First-principles data

r2SCAN with spin–orbit coupling gives p-type carriers in BaMg₃Sn₂ (C2/m, no. 12) (remark: The undoped crystal's own electrons and holes change the coefficient by 10 μV/K or more up to 10²¹ per cm³ at 300 K, up to 10²¹ at 600 K and up to 10²¹ at 900 K, and the second set's often at heavier doping and lower temperature too. Those values hang on the overlap, and on giving electrons and holes the same relaxation time. r2SCAN can close a real gap. HSE06 gives these bands no gap) a thermoelectric power (TEP) at 900 K with doping of 1e+18 per cubic centimetre of 19 μV K⁻¹, a thermoelectric power (TEP) at 900 K with doping of 1e+19 per cubic centimetre of 19 μV K⁻¹, a thermoelectric power (TEP) at 900 K with doping of 1e+20 per cubic centimetre of 20 μV K⁻¹ and a thermoelectric power (TEP) at 900 K with doping of 1e+21 per cubic centimetre of 27 μV K⁻¹.

r2SCAN with spin–orbit coupling predicts that holes in In4AsP3 (P-43m) (remark: The undoped crystal's own electrons and holes change the coefficient by 10 μV/K or more up to 10¹⁸ per cm³ at 900 K, and the second set's often at heavier doping and lower temperature too. Those values hang on the gap, and on giving electrons and holes the same relaxation time. r2SCAN usually makes a gap too narrow. HSE06 gives these bands a gap of 1.10 eV) has a thermoelectric power (TEP) at 900 K with doping of 1e+18 per cubic centimetre of 562 μV K⁻¹, a thermoelectric power (TEP) at 900 K with doping of 1e+19 per cubic centimetre of 474 μV K⁻¹, a thermoelectric power (TEP) at 900 K with doping of 1e+20 per cubic centimetre of 284 μV K⁻¹ and a thermoelectric power (TEP) at 900 K with doping of 1e+21 per cubic centimetre of 121 μV K⁻¹.

HSE06 with spin–orbit coupling predicts that electrons in Mg2Si2AsP3 (C2) has a thermoelectric power (TEP) at 900 K with doping of 1e+18 per cubic centimetre of -520 μV K⁻¹, a thermoelectric power (TEP) at 900 K with doping of 1e+19 per cubic centimetre of -325 μV K⁻¹ and a thermoelectric power (TEP) at 900 K with doping of 1e+20 per cubic centimetre of -164 μV K⁻¹.

HSE06 with spin–orbit coupling gives electron transport in LaGaTeO₆ (P-31c, no. 163) a thermoelectric power (TEP) at 900 K with doping of 1e+18 per cubic centimetre of -561 μV K⁻¹, a thermoelectric power (TEP) at 900 K with doping of 1e+19 per cubic centimetre of -365 μV K⁻¹, a thermoelectric power (TEP) at 900 K with doping of 1e+20 per cubic centimetre of -181 μV K⁻¹ and a thermoelectric power (TEP) at 900 K with doping of 1e+21 per cubic centimetre of -57 μV K⁻¹.